Simulation summary

Task: estimate the r²SCAN+rVV10 result for Cs$_{3}$LaCl$_{6}$ [C2/c].
Answer: closest La–Cl contact distance 2.75 Å and closest Cs–Cl contact distance 3.36 Å

Task: estimate the DFT-r2SCAN result for Nb$_{2}$V$_{3}$Si$_{4}$ [P2$_{1}$/c].
Answer: modulus of rigidity (G) 111 GPa, modulus of elasticity 281 GPa, Poisson's coefficient ν 0.27, theoretical density 5.97 g/cc, bulk modulus B 199 GPa and A$_{U}$ 0.14

Task: estimate the r²SCAN+rVV10 result for Sr$_{3}$BiI$_{3}$ [Pm-3m].
Answer: hull distance 0.0 meV atom⁻¹, cohesion energy 3.52 eV atom⁻¹, theoretical density 4.76 g/cc and spin-orbit-corrected formation energy per atom -1.675 eV atom⁻¹

Task: estimate the r²SCAN+U result for Ti$_{3}$V$_{2}$O$_{9}$ [C2/c].
Answer: energy separation to the next valence band of the same spin 0.03 eV

Task: estimate the DFT-r2SCAN result for BaZnSbF$_{7}$ [P2$_{1}$/c].
Answer: enthalpy of formation -3.02 eV atom⁻¹

Q: What does DFT-r2SCAN give for La$_{3}$Pt$_{2}$P$_{4}$ [C2/m]?
A: The mean net atomic charge of La from Bader analysis is 1.60 e, the mean net atomic charge of Pt from Bader analysis is -1.01 e and the mean net atomic charge of P from Bader analysis is -0.70 e.

Q: What does DFT-r2SCAN give for Ca4GeAs [P4/mmm]?
A: The closest Ca–Ge contact distance is 3.05 Å and the closest Ca–As contact distance is 3.07 Å.

Q: What does DFT-r2SCAN give for Ni14RhGa [Amm2]?
A: The Ni 3d partial density of states at the Fermi level per eV per Ni atom is 1.13, the Rh 4d partial density of states at the Fermi level per eV per Rh atom is 0.70, the Ga 4s partial density of states at the Fermi level per eV per Ga atom is 0.12 and the Ga 4p partial density of states at the Fermi level per eV per Ga atom is 0.18.

Task: estimate the DFT-HSE06 result for Li3NpTi2S6 [P-1].
Answer: computed band gap 0.74 eV

Q: What does DFT-r2SCAN give for IrPdGa$_{2}$ [P4/mmm]?
A: The ε′(633 nm) is 4.0 and the imaginary part of the relative permittivity at 633 nm is 16.

Task: estimate the DFT-r2SCAN result for PrCuAl3 [I4mm].
Answer: enthalpy of formation -0.51 eV atom⁻¹

Task: estimate the r²SCAN+U result for Ba$_{3}$Fe$_{2}$O$_{7}$ [I4/mmm].
Answer: occupation n_5p per Ba atom 5.9, occupied Ba 5p band centre relative to E$_{F}$ -10.60 eV, occupation n_3d per Fe atom 5.7, occupied Fe 3d band centre relative to E$_{F}$ -5.89 eV, occupation n_2p per O atom 5.2 and occupied O 2p band centre relative to E$_{F}$ -2.16 eV